According to LAK ΔSCF on r²SCAN geometries, the nearest metal to an H on metal at an O vacancy holding one H (charge -1; with two electrons trapped on metals) in amorphous InGaZnO4 (cooled at 3 K/ps) (remark: not checked against measurements; a learned potential made the glass; without the cell's charged background, about 0.2 eV higher per unit of positive charge; some sites may ionize in a larger cell; some sites include a lasting rearrangement of the glass; most sites are probably less stable than at charge +1) has a Zn 2p ⟨ΔEb⟩ over 14 Zn sites (zero at the mean Zn binding energy of the film without defects) of 0.02 eV, a minimum Zn 2p core-level binding-energy shift over 14 Zn sites (relative to the Zn mean in the defect-free film) of -0.43 eV, a Zn 2p core-level binding energy shift relative to the Zn average in the defect-free film (maximum over 14 sites where the atom is Zn) of 0.29 eV, a Zn 2p XPS binding energy shift from the zinc average of the defect-free film, mean of the 11 sites coordinated to 3 O and 1 H of 0.07 eV and a Zn 2p XPS binding energy shift from the zinc average of the defect-free film, mean of the 3 sites coordinated to 4 O and 1 H of -0.18 eV.
According to LAK ΔSCF on r²SCAN geometries, a Zn atom (neighbours O at 1.86, 2.00, 2.05 and 2.06 Å; nearest metal Zn at 2.92 Å) in amorphous In-Ga-Zn oxide (In:Ga:Zn = 2:1:3) (defect-free, quenched sample 6) (remark: not checked against measurements; a learned potential made the glass) has a Zn 2p XPS binding energy shift vs. the mean over Zn atoms in the defect-free film of 0.29 eV.
According to HSE06 ΔSCF on r²SCAN geometries, a Zn atom (neighbours O at 1.96, 2.03, 2.03 and 2.09 Å; nearest metal Zn at 2.71 Å; 3.99 Å from the defect) at an O vacancy (charge +2; the missing O was bonded to 1 In and 2 Ga; nearest metals In at 2.0 Å, Ga at 2.3 Å, Ga at 2.5 Å, Ga at 3.5 Å and Ga at 3.7 Å) in amorphous mixed oxide of indium, gallium and zinc in the atomic proportions 2:3:1 (remark: not checked against measurements; a learned potential made the glass; includes a lasting rearrangement of the glass; without the cell's charged background, about 0.2 eV higher per unit of positive charge) has a Zn 2p XPS binding energy shift vs. the mean over Zn atoms in the defect-free film of 0.96 eV.
At the LAK ΔSCF on r²SCAN geometries level, a Zn atom (with a share of the trapped electrons; neighbours O at 1.93, 2.07 and 2.08 Å; nearest metal Zn at 2.59 Å; 1.62 Å from the defect) at an O vacancy (charge 0; the missing O was bonded to 4 Zn; nearest metals Zn at 1.6 Å, Zn at 1.7 Å, Zn at 1.8 Å, Zn at 1.8 Å and Ga at 3.5 Å) in amorphous In-Ga-Zn oxide (In:Ga:Zn = 1:1:4) (remark: not checked against measurements; a learned potential made the glass) shows a Zn 2p XPS binding energy shift vs. the mean over Zn atoms in the defect-free film of 0.55 eV.
At the r²SCAN ΔSCF level, a Zn atom (neighbours O at 2.01, 2.02, 2.03, 2.11 and 2.35 Å; nearest metal In at 2.84 Å) in amorphous indium-zinc oxide (5:1 In:Zn) (pristine, quenched model 4) (remark: not checked against measurements; a learned potential made the glass) shows a Zn 2p XPS binding energy shift vs. the mean over Zn atoms in the defect-free film of 0.29 eV.
According to HSE06 ΔSCF on r²SCAN geometries, a Zn atom (with a share of the trapped electrons; neighbours O at 2.01, 2.04 and 2.08 Å; nearest metal Zn at 2.66 Å; 1.73 Å from the defect) at an O vacancy (charge 0; the missing O was bonded to 1 Ga and 3 Zn; nearest metals Zn at 1.7 Å, Zn at 1.7 Å, Zn at 1.9 Å, Ga at 2.1 Å and Ga at 3.3 Å) in amorphous mixed oxide of indium, gallium and zinc in the atomic proportions 1:3:6 (remark: not checked against measurements; a learned potential made the glass) has a Zn 2p XPS binding energy shift vs. the mean over Zn atoms in the defect-free film of -0.11 eV.
At the LAK ΔSCF on r²SCAN geometries level, a Zn atom (neighbours O at 1.94, 1.98 and 2.08 Å; H at 1.66 Å; nearest metal Zn at 2.68 Å; 1.66 Å from the defect) at an O vacancy holding one H (charge +1; as H on metal; the missing O was bonded to 1 In and 2 Zn; nearest metals Zn at 1.9 Å, Zn at 1.9 Å, In at 2.8 Å, Ga at 3.2 Å and Ga at 3.4 Å) in amorphous In-Ga-Zn oxide (In:Ga:Zn = 1:1:2) (remark: not checked against measurements; a learned potential made the glass; without the cell's charged background, about 0.2 eV higher per unit of positive charge) shows a Zn 2p XPS binding energy shift vs. the mean over Zn atoms in the defect-free film of 0.54 eV.
According to PBEsol ΔSCF on HSE06 geometries, a Zn atom (bonded to 4 O at 1.95 to 2.07 Å; 1.3 Å from the defect's centre; 0.7 Å into the amorphous In3GaZn2O8 from the interface) at an In vacancy with added 2 H (charge +1; 1.5 Å into the amorphous In3GaZn2O8 from the interface) in a stack of a-Al2O3/a-In3GaZn2O8 stack (remark: atoms' shifts narrowly missed their lab check; one small model of the interface; includes a wider rearrangement of the stack) has a Zn 2p binding energy shift relative to the average inside the defect-free amorphous In3GaZn2O8 of 0.92 eV, a Zn 2p binding energy shift due to initial-state effects, relative to the line averaged over the interior of the amorphous In3GaZn2O8 before the defect is introduced of 0.48 eV and a final-state contribution to the Zn 2p core-level shift relative to the mean line inside defect-free amorphous In3GaZn2O8 of 0.44 eV.
According to r²SCAN ΔSCF, a Zn atom (with a share of the trapped electrons; neighbours O at 1.96, 1.96 and 2.13 Å; nearest metal In at 2.61 Å; 4.0 Å from the defect) at interstitial H (charge -1; as a hydroxyl; nearest metals Zn at 2.3 Å, Zn at 2.3 Å, Zn at 2.5 Å, Zn at 2.5 Å and In at 2.6 Å) in amorphous indium-zinc oxide (1:5 In:Zn) (remark: not checked against measurements; a learned potential made the glass; it may ionize in a larger cell; metals trap two of the electrons, and in HSE06 such forms are almost never as stable as charge +1; without the cell's charged background, about 0.2 eV higher per unit of positive charge) has a Zn 2p XPS binding energy shift vs. the mean over Zn atoms in the defect-free film of 0.11 eV.
At the HSE06 ΔSCF on r²SCAN geometries level, a Zn atom (neighbours O at 1.95, 1.97, 1.98 and 2.13 Å; nearest metal Ga at 2.95 Å; 2.15 Å from the defect) at interstitial H (charge +1; as a hydroxyl; nearest metals Zn at 2.2 Å, Zn at 2.4 Å, In at 2.6 Å, Zn at 2.6 Å and Ga at 2.9 Å) in amorphous In-Ga-Zn oxide (In:Ga:Zn = 1:3:2) (remark: not checked against measurements; a learned potential made the glass; without the cell's charged background, about 0.2 eV higher per unit of positive charge) shows a Zn 2p XPS binding energy shift vs. the mean over Zn atoms in the defect-free film of 0.34 eV.
At the LAK ΔSCF on r²SCAN geometries level, a Zn atom (neighbours O at 1.97, 2.03, 2.04, 2.12 and 2.48 Å; nearest metal Ga at 2.87 Å) in amorphous gallium-zinc oxide (1:1 Ga:Zn) (pristine, quenched model 7) (remark: not checked against measurements; a learned potential made the glass) shows a Zn 2p XPS binding energy shift vs. the mean over Zn atoms in the defect-free film of 0.31 eV.
According to HSE06 ΔSCF on r²SCAN geometries, a Zn atom (neighbours O at 1.87, 1.91, 2.07, 2.15 and 2.46 Å; nearest metal Ga at 2.72 Å; 2.26 Å from the defect) at interstitial H (charge +1; as a hydroxyl; nearest metals Zn at 2.3 Å, Zn at 2.3 Å, Zn at 2.5 Å, Zn at 2.6 Å and Zn at 2.6 Å) in amorphous gallium-zinc oxide (1:5 Ga:Zn) (remark: not checked against measurements; a learned potential made the glass; without the cell's charged background, about 0.2 eV higher per unit of positive charge) has a Zn 2p XPS binding energy shift vs. the mean over Zn atoms in the defect-free film of 0.11 eV.